Calculated properties

Within PBEsol + Landauer transport, S at the Σ3 (111)[1-10] symmetric tilt grain boundary in bcc W (interstitial, 2.87 solute atoms per nm²) (remark: the same calculation in r2SCAN missed its lab check on pure metals' clean boundaries; the functionals differ widely on the added resistance; may not be converged) is found to have a solute-induced increase in specific grain boundary resistance of -0.14 fΩ m², an area-normalized resistance of 1.27 fΩ m², an average electron reflection coefficient of 54.1 % and a Landauer conductance per unit area of 0.4266 ×10¹⁵ S/m².